First-principles data

r2SCAN+rVV10 run on La4PNTe2 (space group P2/m) finished: volume-normalized absorption cross section of a small nanosphere in water (400–700 nm) = 8.5 μm²/μm³, volume-normalized absorption cross section of a small nanosphere in water (700–1350 nm) = 12 μm²/μm³
r²SCAN run on SrPdP (strontium palladium phosphide) (space group I41md, tetragonal) finished: reflectivity at 450 nm = 34 %, reflectivity at 550 nm = 46 %, reflectivity at 633 nm = 43 %, reflectivity at 650 nm = 42 %
HSE run on Cs2Sr2BiSb (cesium strontium bismuth antimonide) (space group P4mm, tetragonal) finished: calculated energy gap = 1.62 eV
r2SCAN+U run on SrV3O8 (strontium vanadium oxide) (space group C2/m, monoclinic) finished: 3d-projected electron count per V site in the occupied bands = 2.9, band center ε_3d − E_VBM of occupied V states = -4.09 eV, 2p-projected electron count per O site in the occupied bands = 4.8, band center ε_2p − E_VBM of occupied O states = -3.25 eV
r²SCAN run on Yb2O2(SO4) (space group C2/c) finished: absolute local spin moment on Yb including SOC = 0.85 Bohr magnetons, net spin moment with SOC = 1.83 μB per formula unit
r2SCAN+rVV10 run on Ca2BiAs (space group P4/mmm) finished: 6s-projected electron count per Bi site in the occupied bands = 1.9, centroid of the occupied Bi 6s PDOS (E_F = 0) = -10.87 eV, 6p-projected electron count per Bi site in the occupied bands = 4.1, centroid of the occupied Bi 6p PDOS (E_F = 0) = -2.42 eV, 4s-projected electron count per As site in the occupied bands = 1.8, centroid of the occupied As 4s PDOS (E_F = 0) = -10.36 eV
r2SCAN+rVV10 run on RbTl3Pu2Se6 (rubidium thallium plutonium selenide) (space group C2/m, monoclinic) finished: volume = 30.5 A^3/atom
r²SCAN run on Cu-Hf-Ga compound Cu2HfGa (space group P63/mmc, hexagonal) finished: N(E_F) = 0.37 per eV per atom
r2SCAN+rVV10 run on C10H7NO2 (space group P-1, triclinic) finished: calculated energy gap = 1.79 eV
r²SCAN run on Sr8Sn2Ge (strontium tin germanide) (space group C2/m, monoclinic) finished: resistivity–mean free path product along the worst axis = 102 ×10⁻¹⁶ Ω m², degree of spin polarization of the current = 52 %
r²SCAN run on CuSnSeF (space group P4/nmm, tetragonal) finished: 3d-projected electron count per Cu site in the occupied bands = 9.8, band center ε_3d − E_VBM of occupied Cu states = -2.29 eV, 5s-projected electron count per Sn site in the occupied bands = 1.9, band center ε_5s − E_VBM of occupied Sn states = -6.03 eV, 5p-projected electron count per Sn site in the occupied bands = 1.0, band center ε_5p − E_VBM of occupied Sn states = -5.05 eV
r²SCAN run on TlIrTeO6 (space group Imma) finished: m_e* along a = 0.31 m0, electron effective mass m_e* along the b direction = 2.7 m0, c-axis electron effective mass = 3.2 m0